DFT results

- Al [Fm-3m], interstitial H: r2SCAN binding energy of one added H atom -0.81 eV, volume that one added H atom takes up 2.7 Å³, change of the cell's net moment with one H atom added 0.00 μB
- FeGa [R-3m], interstitial H: r2SCAN binding energy of one added H atom -0.58 eV, volume that one added H atom takes up 2.1 Å³, change of the cell's net moment with one H atom added -0.84 μB, net moment lost on adding one H atom 0.84 μB
- W7Mo [Im-3m], interstitial hydrogen (H_i): r2SCAN binding energy of one added H atom -0.84 eV, volume that one added H atom takes up 2.7 Å³, change of the cell's net moment with one H atom added 0.00 μB
- CaPdZn [Pnma], interstitial hydrogen (H_i): r2SCAN binding energy of one added H atom 0.06 eV, volume that one added H atom takes up 3.4 Å³, change of the cell's net moment with one H atom added 0.00 μB
- Ti4Ta2C5 [C2/m], interstitial hydrogen (H_i): r2SCAN binding energy of one added H atom 0.55 eV, volume that one added H atom takes up 0.3 Å³, change of the cell's net moment with one H atom added 0.00 μB
- BaZnIn [C2/m], interstitial H: r2SCAN binding energy of one added H atom 0.48 eV, volume that one added H atom takes up 8.9 Å³, change of the cell's net moment with one H atom added 0.00 μB
- Ti3ZnN [Cmcm], interstitial hydrogen (H_i): r2SCAN binding energy of one added H atom 0.61 eV, volume that one added H atom takes up 1.1 Å³, change of the cell's net moment with one H atom added 0.00 μB
- SrPt2 [Fd-3m], interstitial hydrogen (H_i): r2SCAN binding energy of one added H atom -0.28 eV, volume that one added H atom takes up 4.9 Å³, change of the cell's net moment with one H atom added 0.00 μB
- Zr3Mn2Ga6 [Pmmn], interstitial hydrogen (H_i): r2SCAN binding energy of one added H atom -0.04 eV, volume that one added H atom takes up 1.3 Å³, change of the cell's net moment with one H atom added 0.07 μB
- SrMn2P2 [I4/mmm], interstitial hydrogen (H_i): r2SCAN binding energy of one added H atom -0.94 eV, volume that one added H atom takes up 2.1 Å³, change of the cell's net moment with one H atom added 1 μB
- HfVP [Pnma], interstitial hydrogen (H_i): r2SCAN binding energy of one added H atom -0.21 eV, volume that one added H atom takes up 2.4 Å³, change of the cell's net moment with one H atom added 0.00 μB
- Co14Al [P42/mnm], interstitial hydrogen (H_i): r2SCAN binding energy of one added H atom -0.44 eV, volume that one added H atom takes up 2.4 Å³, change of the cell's net moment with one H atom added -0.51 μB, net moment lost on adding one H atom 0.51 μB
- Fe5GeB2 [I4/mcm], interstitial hydrogen (H_i): r2SCAN binding energy of one added H atom -0.25 eV, volume that one added H atom takes up 1.6 Å³
- HfZr2C3 [P-3m1], interstitial hydrogen (H_i): r2SCAN binding energy of one added H atom -0.60 eV, volume that one added H atom takes up 2.7 Å³, change of the cell's net moment with one H atom added 0.00 μB
- Y3Zn7Ga4 [C2/m], interstitial hydrogen (H_i): r2SCAN binding energy of one added H atom -0.15 eV, volume that one added H atom takes up 1.6 Å³, change of the cell's net moment with one H atom added 0.00 μB
- Hf2Se [P63/mmc], interstitial hydrogen (H_i): r2SCAN binding energy of one added H atom 0.36 eV, volume that one added H atom takes up 0.7 Å³, change of the cell's net moment with one H atom added 0.00 μB